DFT results

Ag2SbBS4 (Pmn21) / r²SCAN / maximum thickness-shear-mode (TSM) coupling coefficient k² 10.0 % / largest thin-film piezoelectric coefficient e31,f 1.17 C m⁻² / highest figure of merit for piezoelectric energy harvesting 3.9 GPa
GaYBa₂Te₅ (Cmc2₁), n-type carriers / HSE06+SOC / maximum PF/τ at 300 K 4.0 ×10¹⁰ W/(m K² s) / maximum PF/τ at 600 K 10 ×10¹⁰ W/(m K² s) / maximum PF/τ at 900 K 17 ×10¹⁰ W/(m K² s)
CuIrMg₄ (I422) / PBEsol+SOC / plasma energy ħω_p 2.5 eV / RMS Fermi speed 0.46 ×10⁶ m/s / N_↑(EF) + N_↓(EF) 0.20 per eV per atom / electron-phonon coupling parameter λep 0.12 / transport EPC parameter 0.12 / phonon energy ħω where cumulative λtr(ω) reaches λtr/2 16 meV
YAgSiS4 (P21/m) / r²SCAN (remark: has imaginary modes) / ion-clamped dielectric constant 5.50 / RI 2.34 / optical anisotropy Δn 0.157 / below-bandgap Fresnel reflectance 0.162 / high-frequency polarizability α∞ 22.7 Å³ per formula unit / highest polar LO phonon frequency 604 cm⁻¹
Sr₄OF₆ (P4₂/nmc), n-type carriers / HSE06+SOC / maximum PF/τ at 300 K 3.0 ×10¹⁰ W/(m K² s) / maximum PF/τ at 600 K 8.6 ×10¹⁰ W/(m K² s) / maximum PF/τ at 900 K 15 ×10¹⁰ W/(m K² s)
Ba₂NO₆H₃ (P6̄2m) / r²SCAN / main Raman peak position 1086 cm⁻¹ / percent area of the most intense Raman band 40 / Raman scattering efficiency of the most intense mode 51 ×10⁻⁹ per cm per sr / Raman efficiency (total) 130 ×10⁻⁹ per cm per sr / average electronic contribution to the dielectric constant 2.75
In₂Ca₅P₆ (Pbam), at T = 300 K / r²SCAN / third- to second-order force ratio F3/F2 in percent at classical thermal displacements 19 / percentage share of four-phonon interactions in the scattering of heat-conducting phonons 6 / percentage contribution of tunneling to thermal conductivity 9
NbCu₃Te₃S (R3m), hole carriers / r2SCAN+SOC (remark: The undoped crystal's own electrons and holes change the coefficient by 10 μV/K or more up to 10¹⁸ per cm³ at 900 K, and the second set's often at heavier doping and lower temperature too. Those values hang on the gap, and on giving electrons and holes the same relaxation time. r2SCAN usually makes a gap too narrow. HSE06 gives these bands a gap of 1.39 eV) / 300 K Seebeck coefficient when doped to 1e+18 carriers per cubic centimeter 385 uV/K / 300 K Seebeck coefficient when doped to 1e+19 carriers per cubic centimeter 196 uV/K / 300 K Seebeck coefficient when doped to 1e+20 carriers per cubic centimeter 63 uV/K / 300 K Seebeck coefficient when doped to 1e+21 carriers per cubic centimeter 48 uV/K